Simulation summary

Crystal, System, Theory, ⟨d(C–Mo)⟩ for bonds to the surface [Å], ⟨d(N–Mo)⟩ for bonds to the surface [Å], Mean net Bader charge of the largest adsorbed fragment per molecule [e], "Supercell dipole moment change from the uninhibited surface, positive when the positive end points to the vacuum [e Å]"
bare Mo(110) surface, "inhibitor layer of N,N-dimethylaniline (bound by PhNMe2 → C8H10N* + ½ H2), 1.54 nm² slab cell, inhibitor loading 0.7 molecules/nm²", r2SCAN+rVV10, 2.45, 2.21, -1.40, 0.81